| Formula | System | Method | Remark | Result |
|---|---|---|---|---|
| bare (0001) face of ruthenium | reaction Ru(EtCp)2 → C14H17Ru* + H* (by C-H scission; Ru(EtCp)2 = bis(ethylcyclopentadienyl)ruthenium) at a full inhibitor layer of ethanethiol (bound by EtSH → C2H5S* + ½ H2; 6.3 per nm²), 1.57 nm² cell | r2SCAN+rVV10 | an unconfirmed saddle | Bader charge of the reacting C atom at the transition state -0.14 e; Bader charge of the reacting H atom at the transition state -0.08 e |
| otherwise H-saturated 4H-SiC(000-1) | reaction H(g) + Cl* → HCl(g) (abstraction by a radical) at a surface C atom, a neighbouring C bears H, 0.98 nm² cell | r2SCAN+rVV10 | - | Bader charge of the reacting C atom at the transition state -1.98 e; Bader charge of the reacting Cl atom at the transition state -0.33 e; Bader charge of the reacting H atom at the transition state 0.01 e |
| bare W(110) | reaction Ru(EtCp)2 → C14H17Ru* + H* (by C-H scission; Ru(EtCp)2 = bis(ethylcyclopentadienyl)ruthenium) at a full inhibitor layer of bis(dimethylamino)dimethylsilane (bound by SiMe2(NMe2)2 → SiC4H12N* + C2H6N*; 1.3 per nm²), 1.48 nm² cell | r2SCAN+rVV10 | an unconfirmed saddle; the inhibitors move aside, over an unknown barrier | Bader charge of the reacting C atom at the transition state -0.34 e; Bader charge of the reacting H atom at the transition state -0.10 e |
| bare (111) face of copper | reaction [C6H5N]H* + RuO4 → [C6H5N]ORuO2(OH)* at a full inhibitor layer of aniline (bound by aniline → C6H6N* + ½ H2; 5.4 per nm²), 1.48 nm² cell | r2SCAN+rVV10 | - | Bader charge of the reacting C atom at the transition state 0.08 e; Bader charge of the reacting H atom at the transition state 0.19 e |
| bare (110) face of molybdenum | reaction Mo(PhEt)2 → C16H19Mo* + H* (by C-H scission; Mo(PhEt)2 = bis(ethylbenzene)molybdenum) at a full inhibitor layer of bis(dimethylamino)dimethylsilane (bound by SiMe2(NMe2)2 → SiC6H17N2* + ½ H2; 2.0 per nm²), 1.54 nm² cell | r2SCAN+rVV10 | the inhibitors move aside, over an unknown barrier | Bader charge of the reacting C atom at the transition state -0.21 e; Bader charge of the reacting H atom at the transition state -0.20 e |